First-principles data

HfSn3S7Se (#156) was studied in rVV10, where its lowest zone-centre optic mode frequency (negative when imaginary) equals 17.42 cm^-1.